Calculated properties

With r2SCAN, we obtain for Ni₃Pd₃AgBi (Amm2, #38) (ferromagnetic order) (remark: doubtful) an atomic volume of 14.7 Å³ per atom.
Calculations on CrPt₅ (Pm, #6) (+2.4% [010] uniaxial strain, lateral dimensions fixed) with PBEsol yield an average nearest-neighbor distance of 2.677 Å, a minimum distance from Pt to its nearest neighbors of 2.630 Å and a longest Pt–X distance (X = first-shell neighbor) of 2.892 Å.
With HSE06, we obtain for FeRh₄AuGa₂ (P4/mmm, #123) ((001) plane strained biaxially by +3%, remaining dimensions unchanged) a theoretical VBM–CBM gap of 0.00 eV.
With r2SCAN, we obtain for Sc₄Fe (I4/m, #87) (-1.5% axial strain in the [001] direction) an atomic volume of 20.9 Å³ per atom.
Calculations on CaZn₂O₃ (Immm, #71) with RPA@r2SCAN yield an enthalpy of formation of -2.12 eV per atom.
With SCAN, we obtain for BaPbAl4Se4Te4 (C222) an average electron effective mass of 0.92 m_0.
With MS-B86bl, we obtain for Ta5Sb (Cmmm) an atomic volume of 18.2 Å³ per atom.
Calculations on Cd₇ZnS₆Se₂ (P3m1, #156) with SevenNet-0 (machine-learned potential) yield a min. optical phonon freq. at Γ (imag. as negative) of 13.52 cm⁻¹.
With PBEsol, we obtain for Mg₃RuPd₂InGa₂ (Amm2, #38) a min. optical phonon freq. at Γ (imag. as negative) of 82.15 cm⁻¹.
Calculations on Mn₂PdNiSb₂ (R3m, #160) (-1% biaxial strain parallel to (0001)) with MACE-MPA-0 (machine-learned potential) yield a total energy per atom referenced to zero strain of 1.770 meV per atom and a mean biaxial stress (tension positive) of -1.547 GPa.
With PBEsol, we obtain for MnPt₂Al (Cmmm, #65) (+3% biaxial strain parallel to (010)) (remark: not the ground state) a mean biaxial stress (tension positive) of 4.881 GPa.
Calculations on Sr2SnH8 (C2/m) with HSE06 (remark: doubtful: it includes the strain energy of another functional's geometry) yield an enthalpy of formation of -0.13 eV per atom.